crystal & case & functional & remark & ⁶⁹Ga isotropic hyperfine coupling [MHz] & b(⁶⁹Ga) (axial hf term, A∥ = a + 2b) [MHz] \\
\hline
GaN & Mn$_{Ga}$–S$_{N}$ complex, charge +1, spin 2, about Cs symmetry, nucleus: Ga with 4 N at 1.93 to 1.96 Å, 2.95 Å from the atom with the most spin & r2SCAN on HSE06 geometries & the isotropic part lacks core polarization; in a test radical the isotropic part was over 25% off the all-electron value & 15.6 & 0.97 \\